gallium antimonide (GaSb) in F-43m, #216, Te_Sb at the Sb core of the 90° Shockley partial dislocation, Burgers vector 1/6⟨112⟩, line along ⟨110⟩, glide plane (111), core structure: glide set, with the double-period reconstruction, one defect per 17.3 Å of line / HSE06 on r²SCAN geometries (remark: the same calculation in r2SCAN missed its lab check in Si; includes the potential of a charged line, which depends on the cell; an electronic state is unsure) / binding energy to the dislocation (positive = attractive) at a Fermi level 0.1 eV above the VBM: -0.06 eV / binding energy to the dislocation (positive = attractive) at a Fermi level 0.58 eV above the VBM: 1.03 eV
gaseous Si(CF3)F, name: fluoro(trifluoromethyl)silicon / binary-encounter-Bethe (BEB) theory on G0W0 levels//ωB97X-D3(BJ) (remark: not checked against measurements) / Maxwellian-averaged ionization rate coefficient at an electron temperature of 2 eV: 9.1e-17 m³/s / Maxwellian-averaged ionization rate coefficient at an electron temperature of 3 eV: 8.5e-16 m³/s / Maxwellian-averaged ionization rate coefficient at an electron temperature of 5 eV: 6.8e-15 m³/s / Maxwellian-averaged ionization rate coefficient at an electron temperature of 10 eV: 4.4e-14 m³/s
bare iridium (111) substrate, band of the antisymmetric deformation of CH3 bonded to N (mixed with the umbrella of CH3 bonded to N; the lower in wavenumber of 2 such; one mode per cell) at the reacting site after the step Ti(NMe2)4 → Ti(NMe2)3* + NMe2*, 1.0 nm² cell / r²SCAN+rVV10 (remark: the product may have lower forms) / share of the assigned vibration in the band: 73 %
ordered AlSb0.5As0.5 in P-4m2, #115, substitutional Sr on the Al site, an ordered alloy / DD-RSH-CAM (remark: this method missed its lab check on levels) / zero-phonon line for electron capture in charge state 0: 0.94 eV
bare molybdenum (110) substrate, band of the symmetric Mo-C stretch of C bonded to Co, three Mo and O (mixed with the skeletal bend at C bonded to Co, three Mo and O; one mode per cell) at the reacting site after the step CoCp(CO)2 → Co(C5H5)(CO)* + CO*, 1.1 nm² cell / rev-vdW-DF2 (remark: not checked against measurements; the product may have lower forms) / infrared band strength per cell for out-of-plane polarisation: 13 km/mol
bare Cu2O (111) substrate, surface Cu atom (bonded to 2 O; 0.9 Å below the adsorbate-free surface's top heavy atom; one of 2 alike) beside reacted trisilylamine (split into H8NSi3 (on Cu and O) and H (on Cu)), coverage 0.81 per nm² / r²SCAN on r²SCAN+rVV10 geometries (remark: another termination may be more stable; the surface is metastable, as it has a lower form; other products may be lower) / atoms-in-molecules (AIM) charge on Cu in the ground state: 0.51 e / final-state partial charge on Cu from Bader analysis, including the charge of the core hole: 1.06 e / max–min spread in initial-state Cu 2p3/2 chemical shifts among like atoms: 0.16 eV
CH3OH* → CH3O* + H* on Ru(10-15) with 1.2 nm⁻² of preadsorbed 1,3-cyclohexadiene, 1.69 nm² cell, chd: 1,3-cyclohexadiene / r²SCAN+rVV10//rev-vdW-DF2 (remark: the same calculation in rev-vdW-DF2 missed its lab check on clean surfaces' barriers; the clean surface's cell may differ in width) / coverage-induced shift of the transition-state energy from its clean-surface value, both relative to the gas phase: 0.38 eV
Ge(100)-(2×1), with one Cl on each dimer atom, after replacing 4.7 Cl per nm² by F, removal of one surface atom as GeF2(g), 1.28 nm² cell / r²SCAN+rVV10 (remark: not checked against measurements; an upper bound) / energy required for removal at the least strongly held site found, any ligands being taken from the surface: 2.64 eV
a-InGaO (In:Ga = 3:1), O atom (bonded to 3 In and 1 Ga; 3.89 Å from the defect) at interstitial H (charge +1; as a hydroxyl; nearest metals In at 2.5 Å, In at 2.7 Å, In at 2.9 Å, In at 3.0 Å and In at 3.1 Å) / DFT-r2SCAN (remark: not checked against measurements; a learned potential made the glass; without the cell's charged background, about 0.2 eV higher per unit of positive charge; with the core hole its sign may differ) / O 1s XPS binding energy shift (initial-state approximation) referenced to the mean of all O sites in the defect-free film: 0.25 eV / initial-state O 1s core-level shift (CLS) from the same atom's binding energy in the pristine structure: 0.17 eV
bare Ni(111), ordered monolayer of the thiol C18H38S (R-SH → RS* + ½ H2, R = octadecyl) / optB88-vdW on rev-vdW-DF2 geometries (remark: not checked against measurements; a small difference, which magnifies errors) / incremental reaction energy per added molecule (3.85 → 4.81 nm⁻², negative if exothermic): -3.9 eV / incremental reaction energy per added molecule (4.81 → 5.50 nm⁻², negative if exothermic): -3.8 eV
coherent periodic TiO2/GeO2 multilayer in the anatase structure with (001)-oriented layers, 2 and 1 cation planes in turn, stress-free, space group C2/c, the ideal anatase cell's axes a ≤ b / r²SCAN+rVV10 (remark: not checked against measurements) / unit-cell dimension a: 3.719 angstrom / b: 3.719 angstrom / length of lattice vector c: 9.609 angstrom / V/f.u.: 33.22 Å3 / maximum deviation from 90° of the angles between lattice vectors: 0.4 degrees
monoclinic (P21/c) HfO2 with V on 12.5% of the cation sites and N on 6.25% of the anion sites, stress-free, one quasi-random Hf28V4O60N4 cell / r²SCAN+rVV10 / Z*(V), mean: 4.68 e / Z*(Hf), mean: 5.24 e / Z*(O), mean: -2.61 e / Z*(N), mean: -2.28 e
amorphous Ga-Zn oxide (Ga:Zn = 1:1), Ga atom (with a share of the trapped electrons; neighbours O at 1.83, 1.87 and 1.92 Å; nearest metal Zn at 2.48 Å; 1.68 Å from the defect) at an O vacancy (charge 0; the missing O was bonded to 1 Ga and 2 Zn; nearest metals Zn at 1.4 Å, Ga at 1.7 Å, Zn at 1.9 Å, Ga at 3.1 Å and Ga at 3.4 Å) / HSE06 on r²SCAN geometries (remark: such values missed their lab check; a learned potential made the glass) / ⁷¹Ga C_Q: -14.3 MHz / electric field gradient asymmetry parameter: 0.81
AlN(0001), with three F for every four top Al atoms, surface F atom (bonded to Al, and to Mo of the adsorbate; 0.1 Å below the adsorbate-free surface's top heavy atom) beside intact adsorbed MoO2Cl2, coverage 1.00 per nm² / r²SCAN ΔSCF on r²SCAN+rVV10 geometries (remark: its lab check passed, but had no case like this; the slab has an unscreened polarization field; the slab's own field lowers the top's lines by roughly 0.55 eV against the substrate's; a bond of the surface opens) / F 1s BE (vs. E_vac of the adsorbate-free surface, one-point calibration to experiment): 691.78 eV
a-InGaZnO (In:Ga:Zn = 1:1:2), O atom (bonded to 1 In, 1 Ga and 2 Zn; 3.87 Å from the defect) at interstitial H (charge +1; as a hydroxyl; nearest metals Zn at 2.4 Å, Zn at 2.6 Å, Ga at 2.6 Å, In at 2.8 Å and Ga at 2.8 Å) / LAK on r²SCAN geometries (remark: such values missed their lab check; a learned potential made the glass) / C_Q(¹⁷O): 3.11 MHz
iridium oxide (IrO2) in P42/mnm, #136, substitutional Zn on the O site, rich limits set by the pure elements or spontaneous vacancies, ignoring other compounds / DFT-r2SCAN (remark: not checked against measurements) / heat of solution of bulk zinc at the Ir-rich limit: 2.82 eV / heat of solution of bulk zinc at the O-rich limit: 4.25 eV
zinc-blende ZnSe in F-43m, vacancy of Zn next to interstitial H, charge -1, C3v symmetry, local vibrational mode: the 2nd highest of 2, a bend or wag of H across its bond to Se, 2-fold degenerate / DFT-r2SCAN / H→D isotope shift of the defect's harmonic vibrational frequency: -135.5 1/cm / harmonic isotopic frequency ratio ω_H/ω_D (D substituted for the H atom of the defect): 1.385
amorphous SiO2 with a surface OH density of 4.1 nm⁻², band of the Si-O stretch of OH bonded to Hf and Si (one mode per cell) at the reacting site after the step (O)2HfCl2* + H2O → (O)2HfCl(OH)* + HCl (earlier: HfCl4 binds at O-H and loses Cl as HCl, then the grafted group loses Cl as HCl to another O-H), 1.5 nm² cell / DFT-PBEsol (remark: not checked against measurements; one small patch, and a learned potential made the glass; the product may have lower forms) / infrared band strength per cell for out-of-plane polarisation: 29 km/mol
polar Pca2₁ HfO2 containing Sr on 6.25% of cation sites together with compensating O-site vacancies on 3.12% of O sites, (111) film at 0% biaxial strain, one quasi-random Hf30Sr2O62 cell, uniform polarization reversal with oxygen crossing the cation planes, through Pbcm / HSE06 on r²SCAN+rVV10 geometries / calculated bandgap (at the transition state): 5.00 eV
bare Al(111), ordered monolayer of the alcohol C4H10O (R-OH → RO* + ½ H2, R = butyl), 4.15 molecules per nm², 2 per cell / optB88-vdW on rev-vdW-DF2 geometries (remark: not checked against measurements; noisy by about 0.05 eV) / bare-substrate work function: 4.21 eV
Ta2O5 glass, reaction Ta-O + HBr → Ta-Br + H-O of one molecule with one Ta-O bond, at one 1.93 Å bond picked as typical, with the attacked Ta bonded to 5 O, and the leaving O to 2 Ta at an angle of 135° to the bond, with the molecule beside it, before it reacts / r²SCAN+rVV10 (remark: a learned potential made the glass; other bonds change too) / Ta(attacked)–O(leaving) distance: 1.92 angstrom / distance between the attacked Ta and the Br of the molecule: 2.92 angstrom / d(Br_molecule–H_transferred): 1.43 angstrom / O(leaving)–H(transferred) distance: 2.13 angstrom
single Sn adatom on monolayer WS2 / HSE06+D3(BJ)//r²SCAN+rVV10 (remark: the same calculation in r2SCAN+rVV10 missed its lab check on metal adatoms) / energy change on adsorbing an isolated atom on the surface (negative if bound): -1.204 eV
amorphous In-Ga-Zn oxide (In:Ga:Zn = 1:3:2), Zn atom (bonded to 4 O at 1.91 to 2.12 Å), defect-free, quenched sample 6 / HSE06 on r²SCAN geometries (remark: such values missed their lab check; a learned potential made the glass) / QCC C_Q for Zn-67: 23.2 MHz
gallium phosphide (GaP), substitutional Nb on the Ga site, charge +1, spin 1/2, about D2d symmetry, nucleus: P with 4 Ga at 2.35 to 2.36 Å, 4.55 Å from the atom with the most spin, mean of 4 alike / DFT-HSE06 (remark: the isotropic part lacks core polarization) / weakest principal phosphorus-31 hyperfine coupling: 0.62 MHz / median-magnitude eigenvalue of A(³¹P): -2.16 MHz / ³¹P HFC A_zz (principal value of largest magnitude): -2.31 MHz
Zn adatom on single-layer 1T-ZrS2 / rev-vdW-DF2 (remark: the same calculation in r2SCAN+rVV10 missed its lab check on metal adatoms) / energy change on adsorbing an isolated atom on the surface (negative if bound): -0.200 eV
gas-phase formation of SiBr2I2 and HBr from SiBr3I and HI by protonolysis / ωB97X-D3(BJ) / Si-I bond length in the first product (bond formed by the reaction): 2.39 angstrom / Mayer bond order of the first product's new silicon–iodine bond: 1.24 / q_Hirshfeld(Si) in product 1: 0.20 e / H-Br distance (new bond, second product): 1.42 angstrom / Mayer bond index for the H-Br bond formed in the second product: 0.99
(-111)-oriented monoclinic HfO2 after surface hydroxylation (2.3 × 10¹⁴ terminal and 2.3 × 10¹⁴ bridging OH groups/cm²), N atom (in C16H41HfN4; bonded to 2 C and Hf; one of 3 alike) of reacted Hf(NEt2)4 (turned into C16H41HfN4 (with H from the slab, on O)), coverage 0.57 per nm² / r²SCAN ΔSCF on r²SCAN+rVV10 geometries (remark: its lab check passed, but had no case like this; other products may be lower) / N 1s BE (vs. E_vac of the adsorbate-free surface, one-point calibration to experiment): 401.98 eV
F–Si(100)(2×1) with one Si–F bond per dimer atom, C atom (in CH2O2; bonded to H and 2 O, and to Si of the surface) of reacted HCOOH (inserted into a surface Si-Si bond), coverage 0.85 per nm² / r²SCAN+rVV10 (remark: other products may be lower) / C-H bond distance: 1.10 angstrom / shortest C–O bond length: 1.41 angstrom / length of the longest carbon–oxygen bond: 1.42 angstrom / r(C_ads–Si_surf): 1.93 angstrom / height relative to the topmost heavy atom of the surface before adsorption: 0.0 angstrom
zinc blende AlN with Ga on 4.17% of the cation sites and Lu on 4.17% of the cation sites, stress-free, one quasi-random Al44Ga2Lu2N48 cell / DFT-PBEsol (remark: not checked against measurements) / energy difference from the wurtzite phase, E − E_wurtzite: 46.8 meV per formula unit
uncoated TiN(100) substrate, ordered monolayer of the phosphonic acid C18H39O3P (R-PO(OH)2 → RPO3H* + ½ H2, R = octadecyl), 4.48 molecules per nm², 2 per cell / optB88-vdW on rev-vdW-DF2 geometries (remark: not checked against measurements) / monolayer formation energy per molecule from the uncoated substrate and the vapor (negative values favorable): -5.39 eV
formation of solid Mo5Si3 via 5 Mo(CO)6(g) + 3 SiCl4(g) + 6 H2(g) → Mo5Si3(s) + 30 CO(g) + 12 HCl(g) / r²SCAN+rVV10//rev-vdW-DF2 (remark: this method missed its lab check, putting depositions too far uphill) / electronic energy of reaction: 32.43 eV / thermodynamic driving force as ΔG of reaction at 200 °C, each gas at 1 bar: 11.29 eV / thermodynamic driving force as ΔG of reaction at 300 °C, each gas at 1 bar: 7.22 eV / thermodynamic driving force as ΔG of reaction at 400 °C, each gas at 1 bar: 3.22 eV
bare (101) surface of anatase TiO2, C atom (bonded to 3 H and Al; one of 2 alike) of intact adsorbed AlMe2(OiPr), coverage 0.86 per nm² / PBEsol ΔSCF on r²SCAN+rVV10 geometries (remark: not checked against measurements) / chemical shift of the carbon 1s binding energy relative to carbon bound to 3 H and Al in dimethylaluminium isopropoxide vapour: -1.15 eV